Calculated properties

r2SCAN+D3(BJ) predicts that HgSbAs in P3m1, No. 156 has a formation enthalpy of 0.05 eV per atom.

DFT-r2SCAN predicts that intermetallic NbIr3 in Pm-3m, No. 221 has a formation enthalpy of -0.67 eV per atom.

DFT-PBEsol predicts that intermetallic Ag3RhCo6 in P3m1, No. 156 has a formation enthalpy of 0.29 eV per atom.

DFT-HSE06 gives U2Pd2Sn in P4/mbm (remark: doubtful: it includes the strain energy of another functional's geometry) a formation enthalpy of -0.79 eV per atom.

PBEsol+D3(BJ) gives Ga5AlIn2P6Sb2 in Pm, No. 6 (remark: doubtful: it includes the strain energy of another functional's geometry) a formation enthalpy of -0.17 eV per atom.

DFT-r2SCAN gives intermetallic Fe4CoNi15 in P4/mmm, No. 123 a formation enthalpy of -0.10 eV per atom.

r2SCAN+rVV10+SOC predicts that intermetallic Ta3Ru4Ti in I4/mmm, No. 139 has a formation enthalpy of -0.48 eV per atom.

DFT (LDA) predicts that tin oxide (SnO2) in Fd-3m, No. 227 (remark: doubtful: it includes the strain energy of another functional's geometry) has a formation enthalpy of -1.77 eV per atom. Experiment gives SnO2 (rutile, P42/mnm) a formation enthalpy of -580 kJ/mol.

DFT-r2SCAN predicts that Hf3Y4Ge3O18 in Cm, No. 8 has a formation enthalpy of -3.15 eV per atom.

DFT-r2SCAN predicts that intermetallic Cu3AuAg6 in C2, No. 5 has a formation enthalpy of 0.07 eV per atom.

WC gives ZnAg2SiSSe3 in Cm, No. 8 a formation enthalpy of -0.35 eV per atom.

rMS-RPBEl predicts that Zn4BeSe2Te3 in R3m, No. 160 (remark: doubtful: it includes the strain energy of another functional's geometry) has a formation enthalpy of -0.48 eV per atom.

rMS-RPBEl predicts that Cr3TiC2N2 in C2/m, No. 12 (remark: doubtful: it includes the strain energy of another functional's geometry) has a formation enthalpy of -0.28 eV per atom.

r2SCAN+rVV10 gives MgZnGeO4 in Cm (remark: doubtful: it includes the strain energy of another functional's geometry) a formation enthalpy of -2.11 eV per atom.

DFT-PBEsol gives Pt3Au2Ga2 in R-3m a formation enthalpy of -0.32 eV per atom.

DFT-HSE06 predicts that strontium iron selenide (SrFe2Se4) in I4/m, No. 87 (remark: doubtful: it includes the strain energy of another functional's geometry) has a formation enthalpy of -0.61 eV per atom.